one CH4 molecule on free-standing graphene with a ten-atom hole (two fused rings) whose 8 rim atoms each carry one H, at the transition state for passing through
functional: r2SCAN+rVV10
out-of-plane distance of the mass center from the middle plane of the sheet: 0.25 angstrom
in-plane distance from the molecule's centre of mass to the defect centre: 0.17 angstrom
QTAIM charge of the molecule: 0.00 e
shortest distance from the molecule's H to the sheet's H: 1.86 Å
distance between the closest pair of molecule H and sheet C atoms: 2.48 angstrom
longest C-H bond length in the molecule: 1.090 Å

one Cl2 molecule on free-standing monolayer h-BN with a triangular nine-atom hole (six B and three N) whose 9 rim atoms each carry one H, in its physisorption well
functional: r2SCAN+rVV10
out-of-plane distance of the mass center from the middle plane of the sheet: 2.67 angstrom
in-plane distance from the molecule's centre of mass to the defect centre: 0.70 angstrom
acute angle between the molecule's axis and the sheet's normal: 43 degrees
QTAIM charge of the molecule: -0.13 e
distance between the closest pair of molecule Cl and sheet N atoms: 2.60 angstrom
distance between the closest pair of molecule Cl and sheet H atoms: 2.49 angstrom